[r²SCAN+rVV10] PaHSI [R3m]: magnetization = 0.12 T, spin polarization at the Fermi level = 100 %
[r²SCAN+rVV10] Rb4At3Br [Cmmm]: electron DOS mass m_de = 0.30 mₑ, CB effective density of states at 300 K = 4.2e+18 cm⁻³, gap to the next-higher conduction band = 1.12 eV, m_h* = 3.0 mₑ, m*_DOS,h = 3.5 mₑ, valence band effective density of states N_v at 300 K = 1.6e+20 cm⁻³
[r²SCAN] AgRhS₂ [#194]: avg. Bader vol. (Ag) = 24.7 Å3, avg. Bader vol. (Rh) = 13.8 Å3, avg. Bader vol. (S) = 19.4 Å3
[r²SCAN] LaAsO [#11]: avg. Bader vol. (La) = 20.0 Å3, avg. Bader vol. (As) = 28.4 Å3, avg. Bader vol. (O) = 13.8 Å3
[r²SCAN+rVV10] InSb₃Te₆ [#11]: first-neighbor distance r(Sb–Te) = 2.82 Å, first-neighbor distance r(In–Te) = 2.85 Å
[r²SCAN+rVV10] Sr₃Ag₂I₈ [#12]: E_form = -1.4 eV/atom
[r²SCAN+rVV10] Cs₂PaSe₃ [#63]: hole effective mass along the c axis = 11 mₑ
[r²SCAN] CaScAgIn [#216]: abs. cross section per particle volume (small sphere in water, 400–700 nm) = 22 μm²/μm³, abs. cross section per particle volume (small sphere in water, 700–1350 nm) = 10 μm²/μm³